Computed values

Sc2NiGa2 (space group Amm2); PBEsol; formation energy -0.63 eV/atom
Al5Ga3P6Sb2 (space group Cm); r2SCAN; formation energy -0.48 eV/atom
Tl4RuO4 (space group C2/m); PBEsol; formation energy -0.64 eV/atom
orthorhombic CaTiO3 (space group Pnma); PBEsol; formation energy -3.28 eV/atom [expt.: formation enthalpy = -1661 kJ/mol (perovskite, orthorhombic, 298 K)]
copper germanium sulphide (space group Imm2); MS-PBEl; formation energy -0.24 eV/atom [expt.: Cu2GeS3 (Cc): formation enthalpy = -226 kJ/mol, or -0.39 eV/atom (298 K, EMF)]
RuNiSi (space group P4/nmm); optB88-vdW (remark: doubtful: it includes the strain energy of another functional's geometry); formation energy -0.33 eV/atom
Mg2TaO3 (space group C2/m); vdW-DF-C09 (remark: doubtful: it includes the strain energy of another functional's geometry); formation energy -2.27 eV/atom
HfZrVS6 (space group P312); r²SCAN+D3(BJ); formation energy -1.55 eV/atom
Ca2YS3 (space group P-3m1); r²SCAN+D3(BJ)-ATM; formation energy -2.49 eV/atom
ordered GeSe0.5Te0.5 (space group Pmn21); LDA (remark: doubtful: it includes the strain energy of another functional's geometry); formation energy -0.09 eV/atom
CaSnI4 (space group C2/m); LDA; formation energy -1.43 eV/atom
Sr2AsCl (space group R-3m); r2SCAN; formation energy -1.97 eV/atom